First-principles data

formula  space group  case  functional  remark  result  experiment
Mn1 Ni5  P2/m, no. 10  -  hybrid DFT (HSE06)  -  density of states within about 0.4 eV of the Fermi energy 0.283 states/eV per atom; spin polarization near the Fermi level -24.58 %; maximum local spin moment 3.985 μB  -
Nb3 Ti4  R-3m, no. 166  -  PET-OMAD-S (machine-learned potential)  doubtful: it relaxed to a cell whose proportions differ from the given one's by over 8%; without LO-TO splitting  maximum zone-center phonon frequency (no LO-TO splitting) 216 cm⁻¹  -
Cr1 Ge4 V3 Zr4  C2/m, no. 12  at 5 GPa  DFT (r2SCAN)  -  density of states within about 0.4 eV of the Fermi energy 0.456 states/eV per atom  -
2H-SiC  P63mc  +1.2% uniaxial strain along [1-100]  DFT (r2SCAN)  -  avg. transverse strain ε_T -0.148 %  -
Hf3 S1 Se2 Te3  P3m1, no. 156  -  optB86b-vdW  doubtful: it includes the strain energy of another functional's geometry  E_f -1.1 eV atom⁻¹  -
I1 O4 Sb3  P4/mmm, no. 123  -  MACE-MPA-0 (machine-learned potential)  -  bulk modulus 77 GPa  -
Cu2 Ir1 Mg1  P4/mmm, no. 123  -  PET-OMat-S (machine-learned potential)  -  bulk modulus 140 GPa  -
BaZrS3  C2/m  -  r2SCAN+SOC  doubtful  hole eff. mass (directional harmonic avg.) 0.451 m_0  -
Ga1 Mg1 S4 Sc1  Imma, no. 74  -  DFT (LDA)  -  calculated minimum direct energy gap 0.250 eV  -
Ni1 Rh5  P4/mmm, no. 123  -  r2SCAN-L  -  density of states within about 0.2 eV of the Fermi energy 1.499 states/eV per atom  -
C2 Hg1 N2 Te2  P2_1/c, no. 14  -  HSE06+D3  without LO-TO splitting  maximum zone-center phonon frequency (no LO-TO splitting) 2274 cm⁻¹  -
Hf2 Te6 Ti1  P-3m1, no. 164  -1% biaxial strain in the (0001) plane  r2SCAN+D3(BJ)  -  min. optical phonon freq. at Γ (imag. as negative) 18.64 cm⁻¹  -
C1 La2 N2 O2  P-3m1, no. 164  on the lattice of Y2CN2O2  hybrid DFT (HSE06)  -  calculated minimum direct energy gap 5.600 eV  -
In1 S2 Sc1  P6_3/mmc, no. 194  -  DFT (PBEsol)  -  min. optical phonon freq. at Γ (imag. as negative) 36.89 cm⁻¹  -
Ni3 Ti1 Zn2  P4/mmm, no. 123  -  DFT (r2SCAN)  -  volume per atom 12 Å³/atom  -
Ca1 Pb2 S3 Sr1 Te1  Pm, no. 6  on the lattice of SrCaSn2TeS3  rev-vdW-DF2  -  calculated minimum direct energy gap 1.584 eV  -
SrZnO2  R-3m  -1% biaxial strain in the (10-10) plane  SevenNet-0 (machine-learned potential)  -  E(ε) − E(0) 1.445 meV/atom; mean biaxial stress (tension positive) -1.181 GPa  -
Co2 Ge1 Mn1  Fm-3m, no. 225  at 5 GPa  DFT (PBEsol)  without LO-TO splitting  maximum zone-center phonon frequency (no LO-TO splitting) 288 cm⁻¹  -
TiAl3 (titanium trialuminide)  P6_3/mmc, no. 194  -  DFT (r2SCAN)  -  E_f -0.4 eV atom⁻¹  TiAl3 (I4/mmm): formation enthalpy = -145.6 kJ/mol (300 K)
Se1 Te2  P1, no. 1  -  r2SCAN+D3(BJ)  -  volume per atom 32 Å³/atom  -
Al3 As3 In1 P1  Pmm2, no. 25  at 2 GPa  DFT (PBEsol)  doubtful  one-third of the trace of the high-frequency dielectric tensor 9.945; polarization-averaged long-wavelength refractive index 3.154  -
Al1 O4 Rb1 Si1  I-4, no. 82  -  DFT (PBEsol)  -  total (electronic + ionic) dielectric constant 6  -
Cd3 Mg1 S2 Se2  Cmm2, no. 35  -  DFT (LDA)  doubtful  one-third of the trace of the high-frequency dielectric tensor 6.355; polarization-averaged long-wavelength refractive index 2.521  -
cesium titanium iodide double perovskite  -  -  DFT (PBEsol)  -  volume per atom 41 Å³/atom  -